Calculated properties

At the MACE-MPA-0 (machine-learned potential) level, a N atom occupying a Se lattice site (N_Se) (site 2 of 3) in W₂SSe₃ [P3m1] (1 in 12) (remark: doubtful: it includes the strain energy of another functional's geometry) shows a substitution energy E_sub of 1.68 eV. At the PBEsol level, Mo substituting for Ta in Li2TaNbO6 [R3] (1 in 4) shows a substitution energy E_sub of 3.81 eV.